DFT results

amorphous InGaZnO4 cooled from the melt at 3 K/ps, O atom (bonded to 1 In and 2 Zn; 3.18 Å from the defect) at interstitial H (charge -1; as H on metal; nearest metals Zn at 1.7 Å, Ga at 1.8 Å, Ga at 3.0 Å, Zn at 3.3 Å and Ga at 3.3 Å) by HSE06 on r2SCAN geometries (remark: such values missed their lab check; a learned potential made the glass; usually not the lowest form at this charge; includes a lasting rearrangement of the glass) → ¹⁷O quadrupole coupling constant (C_Q) 4.09 MHz